Calculated properties

Compound	Case	Theory	Remark	Result
the reaction CHCCHC* → CCHC* + CH* on Ir(111)	-	optB88-vdW//rev-vdW-DF2	the same calculation in rev-vdW-DF2 missed its lab check; a much lower path may exist	activation energy (Ea) relative to the adsorbed reactant state 1.29 eV
reaction Al(Me-amd)(CH3)* → Al(Me-amd)* + CH3* on Al-terminated θ-CuAl2(001) precovered with 8.2 N per nm²	1.46 nm² cell, Me-amd: N,N'-dimethylacetamidinate	rev-vdW-DF2	this method missed its lab check on clean surfaces' barriers; the surface itself rearranges; the saddle has no imaginary mode on a rigid slab; the search may have missed a lower arrangement of the layer; may include a further rebuilding of the surface	activation energy (Ea) relative to the adsorbed reactant state 1.43 eV; transition-state energy relative to the separately adsorbed products 0.45 eV
reaction Mo((CH3)3CN)2(N(CH3)2)2* → Mo(CH3C(CH2)(CH3)N)((CH3)3CN)(N(CH3)2)2* + H* on Mo(110) precovered with 9.1 H per nm²	A = 1.75 nm²	optB88-vdW//rev-vdW-DF2	the same calculation in rev-vdW-DF2 missed its lab check on clean surfaces' barriers	activation energy (Ea) relative to the adsorbed reactant state 1.02 eV; transition-state energy referenced to the vapour-phase reactant -3.18 eV; TS energy shift, covered minus clean surface, gas-referenced 0.64 eV
CH3C(CH2)CH3* → CH3C(CH2)CH2* + H* on N/Ti-terminated TiN(100)	-	optB88-vdW//rev-vdW-DF2	the same calculation in rev-vdW-DF2 missed its lab check	activation energy (Ea) relative to the adsorbed reactant state 1.22 eV; transition-state energy referenced to the vapour-phase reactant 0.46 eV
reaction Ti(CH3CH(CH3)O)(CH3C(CH3)O)* → Ti(CH3CH(CH3)O)* + CH3C(CH3)O* on Al-terminated γ-TiAl(110)	-	RPBE//rev-vdW-DF2	may include the slab's own magnetism	activation energy (Ea) relative to the adsorbed reactant state 1.78 eV
Ta(HCl)(NH2)Cl2* dissociation into Ta(NH2)Cl2* + HCl* on the nitrogen-terminated (10-11) surface of ε-TaN	-	optB88-vdW//rev-vdW-DF2	the same calculation in rev-vdW-DF2 missed its lab check; a reactant or product has no intact minimum	activation energy (Ea) relative to the adsorbed reactant state 0.24 eV
the reaction SiH3SiH* → SiH3* + SiH* on Si-terminated NbSi2(10-12)	-	optB88-vdW//rev-vdW-DF2	the same calculation in rev-vdW-DF2 missed its lab check	activation energy (Ea) relative to the adsorbed reactant state 0.49 eV
reaction Ru(acac)2(CO)2* → Ru(acac)2(CO)* + CO* on Al-terminated RuAl(100)	acac: acetylacetonate	r2SCAN+rVV10//rev-vdW-DF2	the same calculation in rev-vdW-DF2 missed its lab check; the barrier may be far too high, as the path may not begin at the reactant's lowest pose	activation energy (Ea) relative to the adsorbed reactant state 1.90 eV; transition-state energy referenced to the vapour-phase reactant -2.00 eV
TaF* → Ta* + F* on Al-terminated Al3Ta(110)	-	r2SCAN+rVV10//rev-vdW-DF2	the same calculation in rev-vdW-DF2 missed its lab check	activation energy (Ea) relative to the adsorbed reactant state 1.20 eV
CH3N* → CH3* + N* on Si/Ti-terminated Ti5Si3(0001)	-	rev-vdW-DF2	this method missed its lab check; the program warned about an electronic state	activation energy (Ea) relative to the adsorbed reactant state 1.39 eV
dissociation of adsorbed SiFI into adsorbed SiF and I on Ni/Si-terminated NiSi(010) (b < a < c setting)	-	optB88-vdW//rev-vdW-DF2	the same calculation in rev-vdW-DF2 missed its lab check	activation energy (Ea) relative to the adsorbed reactant state 0.24 eV
the reaction Ru(CH2CHCHCH2)(CO)3* → Ru(CH2CHCHCH2)(CO)2* + CO* on Ru(0001)	-	optB88-vdW//rev-vdW-DF2	the same calculation in rev-vdW-DF2 missed its lab check	activation energy (Ea) relative to the adsorbed reactant state 0.70 eV; transition-state energy referenced to the vapour-phase reactant -3.30 eV
elementary step CH2CNHCH2* + * → CH2CNHCH* + H* on Co(0001)	-	RPBE//rev-vdW-DF2	-	activation energy (Ea) relative to the adsorbed reactant state 0.47 eV
dissociation of adsorbed SiH2SiH2 into 2 adsorbed SiH2 on Si-terminated PtSi(011) (lattice parameters b < a < c)	-	RPBE//rev-vdW-DF2	-	activation energy (Ea) relative to the adsorbed reactant state 1.33 eV
the reaction SiCl2N(C(CH3)(NCH(CH3)2))(CH(CH3)2)* → SiClN(C(CH3)(NCH(CH3)2))(CH(CH3)2)* + Cl* on Ni-terminated δ-Ni2Si(100) (axes b < a < c)	-	optB88-vdW//rev-vdW-DF2	the same calculation in rev-vdW-DF2 missed its lab check; the barrier may be too low, as DFT didn't follow the whole path	activation energy (Ea) relative to the adsorbed reactant state 0.22 eV
SiH3SiH2SiH2* dissociation into SiH2SiH2* + SiH3* on the silicon-terminated (210) surface of TiSi (b < c < a setting)	-	optB88-vdW//rev-vdW-DF2	the same calculation in rev-vdW-DF2 missed its lab check; an adsorbate has partly split	activation energy (Ea) relative to the adsorbed reactant state 0.53 eV
the reaction SiBr2Cl2* → SiBr2Cl* + Cl* on Si-terminated TaSi2(10-12)	-	r2SCAN+rVV10//rev-vdW-DF2	the same calculation in rev-vdW-DF2 missed its lab check	activation energy (Ea) relative to the adsorbed reactant state 0.73 eV; transition-state energy referenced to the vapour-phase reactant 0.25 eV
CHC* → CH* + C* on Al/Ni-terminated NiAl(110)	-	optB88-vdW//rev-vdW-DF2	the same calculation in rev-vdW-DF2 missed its lab check; the saddle has no imaginary mode on a rigid slab	activation energy (Ea) relative to the adsorbed reactant state 1.44 eV
reaction cyclo[CH(SiCl2)CHCHCHCH]* → (Cp)* + SiCl2* on Sc/Si-terminated ScSi(010) (axes c < a < b)	-	optB88-vdW//rev-vdW-DF2	the same calculation in rev-vdW-DF2 missed its lab check; the program warned about an electronic state; the saddle is mainly another motion than the bond's breaking; further bonds break past the saddle	activation energy (Ea) relative to the adsorbed reactant state 0.39 eV
cyclo[C(CH2CH3)(SiH)CHCHCHCH](ad) → C2H5C5H4(ad) + SiH(ad) on CoSi2(111) (Si-terminated)	-	r2SCAN+rVV10//rev-vdW-DF2	the same calculation in rev-vdW-DF2 missed its lab check; the barrier may be too low, as DFT didn't follow the whole path	activation energy (Ea) relative to the adsorbed reactant state 0.69 eV
dissociative step AlI → Al + I with all species adsorbed on Al/Rh-terminated RhAl(110)	-	RPBE//rev-vdW-DF2	-	activation energy (Ea) relative to the adsorbed reactant state 0.71 eV; transition-state energy referenced to the vapour-phase reactant -1.98 eV
elementary step WOI2* + * → WI2* + O* on W(110)	-	optB88-vdW//rev-vdW-DF2	the same calculation in rev-vdW-DF2 missed its lab check; further bonds break past the saddle	activation energy (Ea) relative to the adsorbed reactant state 0.72 eV
reaction HiPr-amd* → iPr-amd* + H* on Co/Si-terminated CoSi(100)	HiPr-amd: N,N'-diisopropylacetamidine, iPr-amd: N,N'-diisopropylacetamidinate	rev-vdW-DF2	this method missed its lab check	activation energy (Ea) relative to the adsorbed reactant state 0.63 eV; transition-state energy referenced to the vapour-phase reactant -1.31 eV
elementary step CH3CH(CH3)O* + * → CH3C(CH3)O* + H* on Al3Ti(110) with Al termination	-	optB88-vdW//rev-vdW-DF2	the same calculation in rev-vdW-DF2 missed its lab check	activation energy (Ea) relative to the adsorbed reactant state 1.67 eV